Calculated properties

the second transition state in the aqueous cleavage of the Si-Si bond of Si(NH2)3-SiH3 (a cluster model of silicon-rich nitride) by HF (3 further explicit waters, etchant at 1 mol/L, associative path; at this point: 2 H transfers) was studied in B3LYP-D4/C-PCM, where its Si–Si_LG distance (LG: leaving group) equals 2.360 Å and its magnitude of the imaginary frequency ν‡ equals 562 1/cm.
gaseous V(OH)3⁻ (quartet, anion of: trihydroxovanadium) was studied in r2SCAN-D4//ωB97X-D3(BJ) (remark: the doublet is spin-contaminated, so the true gap may differ much), where its electronic energy of the S = 1/2 state relative to the S = 3/2 state equals 0.35 eV.
Within DD-RSH-CAM, phosphorus substituting for oxygen (PO) in YAG (yttrium aluminium garnet) is found to have a nearest-neighbor P-Al distance (charge state -1) of 2.12 Å and a P off-site displacement, q = -1 of 0.34 Å.
Within transition-state theory with Eckart tunneling on ωB97M-V//ωB97X-D3(BJ), the gas-phase reaction Hf(MeCp)2(CH3)2 + cyclo[NHSiH2NHSiH2] → Hf(cyclo[NSiH2NHSiH2])(MeCp)2(CH3) + CH4 (second reactant: a molecular model of a silazane ring of two Si; surface modeled: silicon nitride) (remark: not checked against measurements; a structure keeps a stray imaginary mode) is found to have a decadic logarithm of the fraction of reactive collisions in the infinite-pressure limit at 100 °C of -14.2, a decadic logarithm of the fraction of reactive collisions in the infinite-pressure limit at 200 °C of -12.8, a decadic logarithm of the fraction of reactive collisions in the infinite-pressure limit at 300 °C of -11.9 and a decadic logarithm of the fraction of reactive collisions in the infinite-pressure limit at 400 °C of -11.2.
A surface Co atom (bonded to 7 Si, and to Cl of the adsorbate; 0.5 Å below the adsorbate-free surface's top heavy atom) beside reacted GeCl4 (split into Cl3Ge (on Co and Si) and Cl (on Co and Si)) on CoSi<sub>2</sub>(111) (bare, Si-Co-Si termination) (adsorbate coverage of 0.91 per nm²) was studied in r2SCAN+rVV10 (remark: other products may be lower), where its shortest Co-Si bond distance equals 2.25 Å, its longest Co–Si bond equals 2.39 Å and its Co–Cl bond length to the adsorbate equals 2.40 Å.
Within HSE06 hybrid DFT, Ag adsorbed on a freestanding phosphorene monolayer (remark: not checked against measurements) is found to have a binding energy of the free neutral atom to the sheet (positive if bound) of 0.86 eV.
An O atom (bonded to 2 In, 1 Ga and 1 Zn; to 2 In and 2 Ga without the defect; 3.10 Å from the defect) at an O vacancy (charge 0; the missing O was bonded to 1 In and 2 Ga; nearest metals Ga at 1.6 Å, Ga at 1.8 Å, In at 2.3 Å, Zn at 2.9 Å and Zn at 3.0 Å) in amorphous InGaZnO<sub>4</sub> (a-InGaZnO<sub>4</sub>) was studied in r2SCAN meta-GGA (remark: not checked against measurements; a learned potential made the glass; with the core hole its sign may differ), where its ΔE<sub>B</sub>(O 1s, initial state) with respect to the pristine-film O average equals -0.04 eV and its initial-state O 1s core-level shift (CLS) from the same atom's binding energy in the pristine structure equals -0.02 eV.
Within HSE06 hybrid DFT, germanium substituting for silicon (GeSi) in Si<sub>2</sub>N<sub>2</sub>O (disilicon dinitride oxide) in #36 (charge -1, spin 1/2, about C1 symmetry, nucleus: N with 2 Si at 1.66 to 1.67 Å and 1 Ge at 1.95 Å, 1.95 Å from the atom with the most spin) (remark: this charge is never the stable one) is found to have a smallest-magnitude principal value of the ¹⁴N hyperfine tensor of 66.9 MHz, an intermediate-magnitude principal value of the ¹⁴N hyperfine tensor of 67.2 MHz, a largest-magnitude principal value of the ¹⁴N hyperfine tensor of 91.1 MHz and a core polarisation term of the ¹⁴N isotropic HFCC of -6.86 MHz.
Within r2SCAN with HSE06 band edges, iron at an interstitial site (Fe<sub>i</sub>) in tetragonal zirconium(IV) oxide (remark: a lower state may be missing; less sure for a partly filled d or f shell; the host's gap may be too narrow) is found to have a (4+/3+) charge transition level above the VBM of 1.94 eV, a (4+/3+) charge transition level below the CBM of 3.77 eV, a (3+/2+) charge transition level above the VBM of 2.64 eV, a (3+/2+) charge transition level below the CBM of 3.07 eV, a (2+/+) charge transition level above the VBM of 3.12 eV and a (2+/+) charge transition level below the CBM of 2.59 eV.
Within HSE06 on r2SCAN+rVV10 geometries, tetragonal (P42/nmc) HfO2 with Yb on 6.25% of the cation sites and compensating vacancies on 1.56% of the O sites (stress-free, one quasi-random Hf30Yb2O63 cell) (remark: not checked against measurements; 4f levels left out) is found to have an E<sub>HOMO</sub> − E<sub>HOMO</sub>(polar Pca2_1 phase), anion-aligned of -0.09 eV and a conduction band minimum relative to that of the polar Pca21 phase (aligned at the anions) of 1 eV.
Within r2SCAN molecular dynamics, the recoil ejection of GeH2 from the surface of Si0.5Ge0.5(100)-(2×1), with one H on each dimer atom, then modified (added HF: 1.6 per nm²) (kick along the outward normal to the group GeH2 as a whole, which has 1 Ge-Ge and 1 Ge-Si bonds to the surface and whose Ge lies 1.34 Å below the highest atom, 1.22 nm² cell at 0 K) (remark: not checked against measurements) is found to have an outward translational energy of desorbed GeH<sub>2</sub> (estimated, 5.498 eV recoil) of 0.13 eV, an outward translational energy of desorbed GeH<sub>2</sub> (estimated, 5.8 eV recoil) of 0.37 eV and an outward translational energy of desorbed GeH<sub>2</sub> (estimated, 6.366 eV recoil) of 0.94 eV.
Within HSE06 on r2SCAN+rVV10 geometries, Gd on the Hf sublattice at the 180° domain boundary on (010) in polar orthorhombic HfO<sub>2</sub> (Pca2_1, No. 29) (same tetragonal distortion in both domains, no polar-layer offset, q = -1, defect at nonpolar parent coordinates (0, 0, 0), 53 Å² of DW per defect, DW motion without O leaving its cation tetrahedron) (remark: not checked against measurements; uncorrected for its images' field, which can attract the wall) is found to have a barrier to the wall stepping through the defect in the more favorable direction of 0.027 eV, an energy barrier for the domain wall to step through the defect in the harder direction of 0.228 eV, an E<sub>a</sub> for domain-wall motion past the defect (overall, easy direction) of 0.399 eV and an overall DW propagation barrier across the defect site (harder direction) of 0.447 eV.